{"formula": "BaCuGeN", "sg": "P4/nmm, no. 129", "case": "(001) surface", "xc": "PET-MAD, on structures that it relaxed and DFT didn't", "remark": "on (001), with the saddle 0.04 eV below the gas", "barrier to splitting gaseous NH3 by a learned potential, which relaxed the structures [eV]": 0.00}
{"formula": "ScSn3", "sg": "Cmcm, no. 63", "case": "(100) surface", "xc": "PET-MAD, on structures that it relaxed and DFT didn't", "remark": "on the ScSn2 side of (100), with the saddle 0.58 eV below the gas", "barrier to splitting gaseous NH3 by a learned potential, which relaxed the structures [eV]": 0.00}
{"formula": "AuCu3-type LaSn3", "case": "(110) surface", "xc": "PET-MAD, on structures that it relaxed and DFT didn't", "remark": "on (110), N next to La, H to La and Sn", "barrier to splitting gaseous NH3 by a learned potential, which relaxed the structures [eV]": 0.49, "barrier to splitting adsorbed NH3 by a learned potential, which relaxed the structures [eV]": 1.27, "transition-state energy for splitting NH3 by a learned potential, which relaxed the structures [eV]": 0.49, "energy of NH3's fragments side by side by a learned potential, which relaxed the structures [eV]": -0.25}
{"formula": "Y4ON", "sg": "P21/m, no. 11", "case": "(001) surface", "xc": "PET-MAD, on structures that it relaxed and DFT didn't", "remark": "on the first side of (001), with the saddle 0.36 eV below the gas", "barrier to splitting gaseous NH3 by a learned potential, which relaxed the structures [eV]": 0.00}
{"formula": "Ba4ZnO", "sg": "Cmcm", "case": "(110) surface", "xc": "PET-MAD, on structures that it relaxed and DFT didn't", "remark": "on (110), next to Ba", "barrier to splitting gaseous NH3 by a learned potential, which relaxed the structures [eV]": 0.32, "barrier to splitting adsorbed NH3 by a learned potential, which relaxed the structures [eV]": 1.02, "transition-state energy for splitting NH3 by a learned potential, which relaxed the structures [eV]": 0.32}
{"formula": "BaTaN2", "sg": "P4/nmm, no. 129", "case": "(001) surface", "xc": "PET-MAD, on structures that it relaxed and DFT didn't", "remark": "on (001), with the saddle 0.07 eV below the gas", "barrier to splitting gaseous NH3 by a learned potential, which relaxed the structures [eV]": 0.00}